Calculated properties

According to r²SCAN+U, the molybdenum sesquioxide (01-12) surface [No. 167] (on: cation) has an adsorption energy of CO on a metal or metalloid ion of -1.16 eV, an adsorption energy of H2O on a metal or metalloid ion of -1.37 eV and an adsorption energy of CO on a metal or metalloid ion less that of H2O of 0.21 eV.
At the r²SCAN+U level, the CuMgVO4 (010) surface [No. 63] (on: cation) shows an adsorption energy of CO on a metal or metalloid ion of -0.83 eV, an adsorption energy of H2O on a metal or metalloid ion of -1.05 eV and an adsorption energy of CO on a metal or metalloid ion less that of H2O of 0.22 eV.
According to r²SCAN+U, the TiVO3 (01-12) surface [No. 148] (on: cation) has an adsorption energy of CO on a metal or metalloid ion of -1.08 eV, an adsorption energy of H2O on a metal or metalloid ion of -1.21 eV and an adsorption energy of CO on a metal or metalloid ion less that of H2O of 0.13 eV.
At the r²SCAN+U level, the CuScTi11O24 (001) surface [No. 2] (on: cation) shows an adsorption energy of CO on a metal or metalloid ion of -1.35 eV, an adsorption energy of H2O on a metal or metalloid ion of -0.94 eV and an adsorption energy of CO on a metal or metalloid ion less that of H2O of -0.41 eV.